SnSb4Te7 in P-3m1, #164 | r²SCAN+rVV10 | modulus of rigidity (G) 21.7 GPa | Young modulus 53.6 GPa | Poisson's ratio σ 0.23 | mass density 6.36 g/cm^3 | incompressibility K 31.4 GPa | elastic anisotropy index Aᵁ 1.7
Pd2La2Ge in C2/c, #15 | r²SCAN | modulus of rigidity (G) 26.2 GPa | Young modulus 71.5 GPa | Poisson's ratio σ 0.36 | mass density 8.27 g/cm^3 | incompressibility K 87.3 GPa | elastic anisotropy index Aᵁ 0.80